Computed values

When a (100) film of NaHS (about 11 Å thick (on the ordered crystal's own axes)) is calculated with HSE06@PBE, the electron affinity χ is 1.65 eV.
We ran PBE+D3(BJ) on a sheet of HfSnS4 [C2/m] (1 layer) and found that its heat of formation is -0.97 eV atom⁻¹.